CH2NCCH on η2-CuAl(001) with mixed Al/Cu termination (cell axes ordered b < c < a) by detailed balance with unit sticking on r2SCAN+rVV10//rev-vdW-DF2 (remark: the same calculation in rev-vdW-DF2 missed its lab check on binding energies) → log10 of the desorption rate constant in s⁻¹ (200 °C) -19.7, log10 of the desorption rate constant in s⁻¹ (300 °C) -13.0, log10 of the desorption rate constant in s⁻¹ (400 °C) -8.3
Al(Me-AMD)Cl2 adsorbed on Al/Ni-terminated NiAl(110), Me-amd: N,N'-dimethylacetamidinate by detailed balance with unit sticking on r2SCAN+rVV10//rev-vdW-DF2 (remark: the same calculation in rev-vdW-DF2 missed its lab check on binding energies) → log10 of the desorption rate constant in s⁻¹ (200 °C) 2.4
CH3NHCH2CH2N(CH3)CH3 adsorbed on Al-terminated Ni2Al3(10-11) by detailed balance with unit sticking on optB88-vdW//rev-vdW-DF2 (remark: the same calculation in rev-vdW-DF2 missed its lab check on binding energies) → log10 of the desorption rate constant in s⁻¹ (200 °C) 0.0, log10 of the desorption rate constant in s⁻¹ (300 °C) 3.4, log10 of the desorption rate constant in s⁻¹ (400 °C) 5.8
O2 adsorbed on the Ir(100) surface by detailed balance with unit sticking on rev-vdW-DF2 (remark: this method missed its lab check on binding energies) → log10 of the desorption rate constant in s⁻¹ (200 °C) -4.0, log10 of the desorption rate constant in s⁻¹ (300 °C) -0.4, log10 of the desorption rate constant in s⁻¹ (400 °C) 2.1
Zr(CH3O)(MeCp)2(CH3) adsorbed on Si-terminated ZrSi2(021) (axes c < a < b) by detailed balance with unit sticking on rev-vdW-DF2 (remark: this method missed its lab check on binding energies) → log10 of the desorption rate constant in s⁻¹ (200 °C) 5.2, log10 of the desorption rate constant in s⁻¹ (300 °C) 7.6, log10 of the desorption rate constant in s⁻¹ (400 °C) 9.3
SiH3OCH3 adsorbed on Si-terminated HfSi(210) (axes b < c < a) by detailed balance with unit sticking on RPBE//rev-vdW-DF2 (remark: the same calculation in rev-vdW-DF2 missed its lab check on binding energies) → log10 of the desorption rate constant in s⁻¹ (200 °C) 10.3, log10 of the desorption rate constant in s⁻¹ (300 °C) 11.5, log10 of the desorption rate constant in s⁻¹ (400 °C) 12.4
CH3OH adsorbate on a Si/Ti-terminated (131) slab of C54-type TiSi2 (bulk axes a < b < c) by detailed balance with unit sticking on RPBE//rev-vdW-DF2 (remark: the same calculation in rev-vdW-DF2 missed its lab check on binding energies) → log10 of the desorption rate constant in s⁻¹ (200 °C) 8.6, log10 of the desorption rate constant in s⁻¹ (300 °C) 9.8, log10 of the desorption rate constant in s⁻¹ (400 °C) 10.6
Ru(dmbd)(CO)3 adsorbed on Ru(10-15), dmbd: 2,3-dimethylbutadiene by detailed balance with unit sticking on RPBE//rev-vdW-DF2 (remark: the same calculation in rev-vdW-DF2 missed its lab check on binding energies) → log10 of the desorption rate constant in s⁻¹ (200 °C) -0.5, log10 of the desorption rate constant in s⁻¹ (300 °C) 3.0, log10 of the desorption rate constant in s⁻¹ (400 °C) 5.5
Si2Cl6 adsorbate on a Mo/Si-terminated (110) slab of tetragonal MoSi2 by detailed balance with unit sticking on r2SCAN+rVV10//rev-vdW-DF2 (remark: the same calculation in rev-vdW-DF2 missed its lab check on binding energies) → log10 of the desorption rate constant in s⁻¹ (200 °C) -2.7, log10 of the desorption rate constant in s⁻¹ (300 °C) 0.7, log10 of the desorption rate constant in s⁻¹ (400 °C) 3.1
AlI at Al-terminated ZrAl3(110) (D0₂₃ phase) by detailed balance with unit sticking on optB88-vdW//rev-vdW-DF2 (remark: the same calculation in rev-vdW-DF2 missed its lab check on binding energies) → log10 of the desorption rate constant in s⁻¹ (200 °C) -3.8, log10 of the desorption rate constant in s⁻¹ (300 °C) -0.4, log10 of the desorption rate constant in s⁻¹ (400 °C) 2.0
CH3Br on Si-terminated Mo5Si3(110) by detailed balance with unit sticking on optB88-vdW//rev-vdW-DF2 (remark: the same calculation in rev-vdW-DF2 missed its lab check on binding energies) → log10 of the desorption rate constant in s⁻¹ (200 °C) 9.4, log10 of the desorption rate constant in s⁻¹ (300 °C) 10.3, log10 of the desorption rate constant in s⁻¹ (400 °C) 11.0